Simulation summary

[r2SCAN+D3(BJ)] SnAs in C2/m: average distance from Sn to its 4 nearest neighbors = 2.696 Å
[hybrid DFT (HSE06)] Sn2Ge2RuP4 in P1, triclinic: average distance from Sn to its 4 nearest neighbors = 2.526 Å